Ru1 Ti1 in Pm-3m, Rh diffusion by exchange with a vacancy, on the Ru sublattice, in a pair with one Ru vacancy / RPBE on r2SCAN geometries (remark: not checked against measurements) / impurity–vacancy binding energy (positive if attractive): 0.09 eV
Mo3Al in Pm-3n, Na migration by the vacancy mechanism, on Mo's site, paired with a vacancy of Mo / r²SCAN (remark: not checked against measurements) / impurity–vacancy binding energy (positive if attractive): 1.49 eV
Al1 C1 Ti2 in P6_3/mmc, In diffusion by exchange with a vacancy, on the Al sublattice, in a pair with one Al vacancy / r²SCAN (remark: not checked against measurements) / impurity–vacancy binding energy (positive if attractive): 0.11 eV
Al1 Os1 in Pm-3m, Au diffusion by exchange with a vacancy, on the Os sublattice, in a pair with one Os vacancy / RPBE on r2SCAN geometries (remark: not checked against measurements) / impurity–vacancy binding energy (positive if attractive): 0.27 eV
Al3 Ni2 in P-3m1, Au diffusion by exchange with a vacancy, on the Al sublattice, in a pair with one Al vacancy / PBEsol on r2SCAN geometries (remark: not checked against measurements; the host rearranges differently round the pair and the lone vacancy; in the lowest pair an atom of Ni has filled the Al vacancy and left its own site empty) / impurity–vacancy binding energy (positive if attractive): 0.36 eV
N1 Nb1 in P-6m2, Cd diffusion by exchange with a vacancy, on the Nb sublattice, in a pair with one Nb vacancy / RPBE on r2SCAN geometries (remark: not checked against measurements) / impurity–vacancy binding energy (positive if attractive): 0.61 eV
ZrB2 in P6/mmm, Pt migration by the vacancy mechanism, on Zr's site, paired with a vacancy of Zr / PBEsol on r2SCAN geometries (remark: not checked against measurements; may not be converged with the cell's size) / impurity–vacancy binding energy (positive if attractive): 0.47 eV
TaN in P-6m2, Li migration by the vacancy mechanism, on Ta's site, paired with a vacancy of Ta / optB86b-vdW on r2SCAN geometries (remark: not checked against measurements; a structure wasn't relaxed in its final electronic state) / impurity–vacancy binding energy (positive if attractive): 0.71 eV
N1 Ti2 in P4_2/mnm, Cd diffusion by exchange with a vacancy, on the Ti sublattice, in a pair with one Ti vacancy / optB86b-vdW on r2SCAN geometries (remark: not checked against measurements; the host rearranges differently round the pair and the lone vacancy) / impurity–vacancy binding energy (positive if attractive): 1.21 eV
Ru1 Si1 in Pm-3m, Ta diffusion by exchange with a vacancy, on the Ru sublattice, in a pair with one Ru vacancy / RPBE on r2SCAN geometries (remark: not checked against measurements) / impurity–vacancy binding energy (positive if attractive): -0.03 eV
Ir1 O2 in P4_2/mnm, Au diffusion by exchange with a vacancy, on the Ir sublattice, in a pair with one Ir vacancy / RPBE on r2SCAN geometries (remark: not checked against measurements; a structure wasn't relaxed in its final electronic state) / impurity–vacancy binding energy (positive if attractive): 0.09 eV
B2 Hf1 in P6/mmm, Al diffusion by exchange with a vacancy, on the Hf sublattice, in a pair with one Hf vacancy / RPBE on r2SCAN geometries (remark: not checked against measurements; may not be converged with the cell's size) / impurity–vacancy binding energy (positive if attractive): -0.01 eV